Calculated properties

[r²SCAN+SOC] rhombohedral Mo2 V2 W1(0001) surface [R-3m], 8.9 Å film: D(E) averaged from about 0.2 eV below to about 0.2 eV above E_F = 0.890 states/eV per atom
[rVV10] TiMo3Te8 [Pmm2], neutral Mo vacancy (site 2 of 3), 24-atom cell, from the pure elements: defect formation enthalpy ΔH_f = 2.59 eV
[DFT-PBEsol] monoclinic Si4 Sn3 [C2/m], neutral native tin interstitial (Sn_i), 42-atom cell (remark: doubtful: the cell, or its vacuum, may be too small for this result): D(E) averaged from about 0.4 eV below to about 0.4 eV above E_F = 0.155 states/eV per atom
[r²SCAN+SOC] Pt3Cu5 [Cmmm], Li substituting for Cu (site 1 of 3), 1 in 20: D(E) averaged from about 0.4 eV below to about 0.4 eV above E_F = 0.638 states/eV per atom
[DFT (LDA)] monoclinic ordered AlAs0.6Sb0.4 [Cm]: computed largest energy gap near the Fermi level = 0.681 eV, computed highest occupied to lowest unoccupied eigenvalue gap = 0.681 eV
[DFT (r2SCAN)] tetragonal Ni4 Pt5(110) surface [I4/mmm], 5.7 Å film: vacuum work function = 5.32 eV
[DFT (r2SCAN)] tetragonal ordered CdS0.75Te0.25 [P-4m2], neutral vacant tellurium site (Va_Te), 32-atom cell, from the pure elements: defect formation enthalpy ΔH_f = 2.72 eV
[hybrid DFT (HSE06)] PtAg3Zn4 [P4/mmm], (110) surface, 6.1 Å film (remark: doubtful): D(E) averaged from about 0.2 eV below to about 0.2 eV above E_F = 0.363 states/eV per atom